Computed values

* ditantalum nitride (space group P$\bar{3}$m1), unsupported (0001) film with a thickness of 0.49 nm, made, 3 atomic layers, both faces Ta-terminated and cut 1.26 Å above the next N layer, 300 K, current along [11-20]: DFT (r2SCAN) (remark: not checked against measurements) G$_{ball}$/W (ΔE$_F$ = -0.2 eV) 5.11 G₀/nm, G$_{ball}$/W (ΔE$_F$ = -0.1 eV) 5.52 G₀/nm, G$_{ball}$/W (ΔE$_F$ = +0.1 eV) 6.21 G₀/nm, G$_{ball}$/W (ΔE$_F$ = +0.2 eV) 6.34 G₀/nm
* IGZO (space group P2/m), Mn dopant on a Ga site (MnGa), Ga and Zn ordered in rows, charge -1, spin 5/2, about Cs symmetry, nucleus: Mn with 5 O at 2.06 to 2.27 Å, part of the defect and with the most spin: PBEsol on HSE06 geometries (remark: transition-metal guests' couplings missed their lab check; the orbital term is left out, and may be large) ⁵⁵Mn isotropic hyperfine coupling constant -118 MHz, dipolar part T of the ⁵⁵Mn hyperfine interaction (A∥ = a$_{iso}$ + 2T) -0.66 MHz
* MoSi2 (space group I4/mmm), Sb on Mo's site: DFT (r2SCAN) (remark: not checked against measurements; may not be converged with the cell's size) dissolution energy of Sb with elemental bulk Sb and Mo as reference states 7.68 eV
* CH$_3$CH(CH$_3$)OH* → CH$_3$C(CH$_3$)OH* + H* on Mo(110) already carrying 3.6 × 10¹⁴ PF$_3$/cm², 1.12 nm² cell: optB88-vdW//rev-vdW-DF2 (remark: the same calculation in rev-vdW-DF2 missed its lab check on clean surfaces' barriers; any barrier to entering the layer is left out) energy of the activated complex relative to the reactant in the gas phase -0.43 eV
* amorphous In-Ga-Zn oxide (In:Ga:Zn = 5:1:6), O atom (bonded to 1 In and 2 Zn; to 2 In and 2 Zn without the defect; 3.64 Å from the defect) at an O vacancy holding two H (charge +2; as one H on metal and a hydroxyl; the missing O was bonded to 1 In and 2 Zn; nearest metals Zn at 1.9 Å, Zn at 2.0 Å, In at 2.2 Å, Zn at 2.7 Å and Zn at 3.1 Å): DFT (r2SCAN) (remark: such values missed their lab check; a learned potential made the glass) electric quadrupole coupling constant C_Q of the O-17 nucleus 6.00 MHz, asymmetry parameter η of the electric field gradient tensor 0.14
* aluminum nitride, Al-on-N antisite defect (AlN), net spin 2 μB at charge 0 and 1 μB at charge -1: HISS (remark: such barriers missed their lab check, and real ones can be far lower) activation barrier for capture of an electron at charge 0, Marcus model 0.60 eV
* cubic diamond (carbon), substitutional Cd dopant (CdC), charge 0, spin 1, about C3v symmetry, nucleus: C with 4 C at 1.52 to 1.54 Å, 3.68 Å from the atom with the most spin, mean of 6 alike: DD-PBE0 on HSE06 geometries ¹³C isotropic hyperfine parameter a$_{iso}$ 3.28 MHz, dipolar ¹³C hyperfine coupling constant T (A∥ = a$_{iso}$ + 2T) 0.76 MHz, Voronoi atomic spin population ρ 0.009 electrons
* hydroxyl-covered monoclinic HfO$_2$($\bar{1}$11) with OH densities of 2.3 nm⁻² (terminal) and 2.3 nm⁻² (bridging), N atom (in C2CoNO3; bonded to O and Co) of the adsorbed product of the step Co(CO)3(NO) → Co(CO)2(NO)* + CO, coverage 0.76 per nm²: r²SCAN ΔSCF on r²SCAN+rVV10 geometries (remark: not checked against measurements; the product may have lower forms) ΔBE_i(N 1s) vs. gas-phase Co(CO)$_3$(NO), N bonded to O and Co -0.55 eV
* WOF$_4$ + SiF$_2$ → WO(SiF$_3$)F$_3$ (insertion, gas phase): ωB97X-D3(BJ) Hirshfeld atomic charge q(W) in the product 0.84 e, Hirshfeld atomic charge q(Si) in the product 0.47 e
* the gas-phase protolysis MoCl4F + HF → MoCl3F2 + HCl: PBE0-D3(BJ)//ωB97X-D3(BJ) (remark: the same calculation in ωB97M-V missed its lab check on transition metals' reaction enthalpies) Δ$_r$H(298 K) -2.3 kJ/mol
* rutile GeO2 (P42/mnm) with Sb on 4.17% of the Ge sites (1.5×10²¹ cm⁻³), periodic array of neutral dopants, at the undoped r2SCAN lattice, no spin-orbit coupling: TASK on r²SCAN geometries (remark: not checked against measurements) Fermi level position above the CBM (pristine host, same electron density, compensating jellium) 1.218 eV
* tantalum disilicide (space group P6$_2$22), Be diffusion by exchange with a vacancy, on Si's site, paired with a vacancy of Si: RPBE on r²SCAN geometries (remark: the same calculation in r2SCAN missed its lab check) extrinsic diffusion activation energy (fixed vacancy concentration) 0.94 eV
* Ga$_3$AlP$_4$ (space group P$\bar{4}$3m), Cr dopant on a Ga site (CrGa), an ordered alloy: DD-RSH-CAM (remark: less sure for a partly filled d or f shell; this method missed its lab check) (+1/0) thermodynamic transition level above the valence band edge 0.22 eV, (+1/0) thermodynamic transition level below the conduction band edge 2.16 eV, (0/-1) thermodynamic transition level above the valence band edge 0.82 eV, (0/-1) thermodynamic transition level below the conduction band edge 1.56 eV
* diffusion of the interstitial H along the coincidence interface of IrAl(110) with Ta-terminated WC-type TaN(0001), matched at 9:16 surface cells, rotated by 5.9°, TaN strained by -0.4% and -4.2%: DFT (PBEsol) (remark: the same calculation in r2SCAN missed its lab check; an idealized interface) activation energy for migration along [001] 0.67 eV, activation energy for migration along [1$\bar{1}$0] 0.67 eV, minimum migration barrier over directions, relative to the bulk value 0.11 eV, migration barrier in the easiest direction minus the bulk's, plus the segregation energy -1.40 eV
* single iron adatom at a close-packed step of Ir(100): transition-state theory on PBEsol with r²SCAN+rVV10's prefactor (remark: the same calculation in r2SCAN+rVV10 missed its lab check on barriers) per-path rate constant for adatom hopping on the terrace at 25 °C 1.6e-05 s⁻¹, per-path rate constant for adatom hopping on the terrace at 100 °C 0.052 s⁻¹, per-path rate constant for adatom hopping on the terrace at 250 °C 510 s⁻¹, per-path rate constant for adatom hopping on the terrace at 400 °C 83000 s⁻¹
* MgZnSe$_2$ (space group P$\bar{4}$m2), Mo dopant on a Mg site (MoMg), an ordered alloy, with the pure elements as reservoirs: hybrid DFT (HSE06) (remark: a hybrid suits this metal reservoir poorly; not checked against measurements) defect formation energy at mid-gap 3.89 eV, equilibrium charge state for a mid-gap Fermi level 1 e, defect formation energy at the valence band maximum (q = +2) 1.37 eV, defect formation energy at the valence band maximum (q = +1) 2.42 eV, defect formation energy at the valence band maximum (q = 0) 4.19 eV, defect formation energy at the valence band maximum (q = -1) 6.94 eV
* palladium silicide (space group P$\bar{6}$2m), Be diffusion by exchange with a vacancy, on Pd's site, paired with a vacancy of Pd, rich limits set by the pure elements or spontaneous vacancies, ignoring other compounds: RPBE on r²SCAN geometries (remark: the same calculation in r2SCAN missed its lab check; the whole cell distorts, so it may depend on the cell's size; diffusion in real samples may be far faster) diffusion activation energy at the equilibrium vacancy concentration under Pd-rich conditions 2.21 eV, diffusion activation energy at the equilibrium vacancy concentration under Si-rich conditions 1.21 eV
* gas-phase dissociative ionization e⁻ + BMe2(tBu) → BMe2 + tBu⁺ + 2 e⁻: B2GP-PLYP-D3(BJ)//ωB97X-D3(BJ) (remark: not checked against measurements) thermodynamic threshold energy at 0 K 10.60 eV
* Si dangling bond bonded to two Si atoms and one Ge atom near the SiO$_2$/strained Si$_{0.75}$Ge$_{0.25}$(110) interface, Si$_{0.75}$Ge$_{0.25}$ at the in-plane lattice constant of Si, 0.8 Å into the Si0.75Ge0.25 from interface 2, total charge +1, reaction: Si-H + H on an anion → bare Si + H2: hybrid DFT (HSE06) (remark: one path at one site in one model; the H2 is bound to the site; the reactants have a lower arrangement; this method missed its lab check) energy of the initial structure minus the summed energies of a lone neutral dangling bond, a gas-phase H$_2$ molecule and a hole at the Si$_{0.75}$Ge$_{0.25}$ VB maximum -0.22 eV
* amorphous gallium zinc oxide with an atomic Ga:Zn ratio of 1:1, O atom (neighbours Ga at 1.88 Å (which has 4 O), Ga at 1.88 Å (4 O), Ga at 1.97 Å (5 O)), defect-free, quenched sample 5, 1 eV broadening, energy scale calibrated to ZnO's measured peak: r²SCAN with a full core hole (remark: such values missed their lab check; a learned potential made the glass) O K-edge absorption onset at a cross section of 0.25 Mb 532.97 eV, intensity-weighted mean energy of the O K-edge absorption (528–548 eV) 538.55 eV, E$_{peak}$ (O K-edge XAS, peak 1 of 2) 535.3 eV, absorption peak position E$_{peak}$ at the O K edge (peak 2 of 2) 546.0 eV
* NH$_2$N(ads) → NHN(ads) + H(ads) on the Pt(111) surface: rev-vdW-DF2 (remark: this method missed its lab check) E$_a$ from the adsorbed reactant 0.89 eV
* amorphous Al$_2$O$_3$ film on a β-Ga$_2$O$_3$($\bar{2}$01) substrate, Ga atom (bonded to 5 O at 1.84 to 2.07 Å; 2.3 Å from the defect's centre; 6.9 Å into the β-Ga2O3 from the other interface) at an O vacancy (charge +2; 6.0 Å into the β-Ga2O3 from the interface) in a stack: r²SCAN ΔSCF on HSE06 geometries (remark: atoms' shifts narrowly missed their lab check; one small model of the interface; the glass has partly ordered) Ga 2p BE shift vs. the same atom without the defect 0.88 eV
* alpha-titanium, vacancy-mediated Pt diffusion on the Ti sublattice, path: the lowest for long-range travel within one plane: DFT (PBEsol) migration energy ΔE$_m$ 0.92 eV
* interstitial C defect in the near-interface region of an Al$_2$O$_3$/4H-SiC(0001) stack, 2.8 Å into the amorphous Al2O3 from interface 1, the Si face, (0001), of 4H-SiC against Al2O3, bonded to 1 Al + 2 O at charge +2, bonded to 2 Al + 1 H + 1 O at charge -2: HISS (remark: one site in one model; the glass itself may hold the carrier; its rebonding leaves an atom further out short of a bond; the defect moves or rebonds away from this site; the same calculation in HSE06 missed its lab check) trap energy E$_T$ − E$_V$ for the -1/-2 transition, with E$_V$ of 4H-SiC 3.16 eV